rev-vdW-DF2//r2SCAN+rVV10 run on amorphous HfO2 with 6.7 OH per nm², reaction C8H11O3Si* + H2O → C8H12O3Si + OH* at a full inhibitor layer of trimethoxy(phenyl)silane (bound by SiPh(OMe)3 + H* → SiC8H11O2* + CH4O; 2.5 per nm²), 1.19 nm² cell (remark: r2SCAN+rVV10 missed its lab check on layers' densities and losses; a higher saddle may lie on the way; an unconfirmed saddle; one patch of a glass that a learned potential made) finished: Ea from the adsorbed state = 1.03 eV, ΔE‡ relative to the separated reactants = 0.44 eV